Simulation summary

Q: What does PBEsol give for ScHf$_2$O$_6$ [P$\bar{6}$2m]?
A: The shear modulus is 87 GPa and the Young's modulus is 235 GPa.